The (010) surface of TaWMo2 (space group Cmm2) (9.1 Å film) was studied in LDA, where its work function Φ equals 4.49 eV. Within r²SCAN, the (11-20) surface plane of δ-tungsten mononitride (space group P-6m2) (film 14.3 angstroms in thickness) is found to have a work function Φ of 4.53 eV. Measurements on WN (phase not stated) find a work function of 5 eV. Within r²SCAN, the (110) surface of TaTiRu2 (space group P4/mmm) (4.4 Å film) is found to have a work function Φ of 4.34 eV. A thin film exposing the (001) face of tantalum tungsten silicide Ta2WSi6 (~13 Å slab cut parallel to {0001} of the hexagonal parent structure, with Hf occupying the outermost Ta sites) was studied in RPBE, where its work function Φ equals 3.26 eV. The (100) surface plane of thorium ruthenium germanide ThRu2Ge2 (space group I4/mmm) (film 6.4 angstroms in thickness) was studied in GGA-PBEsol, where its work function Φ equals 4.20 eV. A Pb substitutional on In (next to 1 In and 3 Se) in a sheet of GaIn3Se3S (Pb doping level: 16.7%) was studied in GGA-PBEsol (remark: doubtful), where its work function Φ equals 4.61 eV. Within WC, the (110) surface of TaC (space group F-43m) (8.5 Å film) is found to have a work function Φ of 4.03 eV. Experimentally, TaC (Fm-3m) has a work function of 3.93 eV (298 K). Within PBE+D4, the (101) surface plane of θ-CuAl2 (film 7.6 angstroms in thickness) is found to have a work function Φ of 4.48 eV.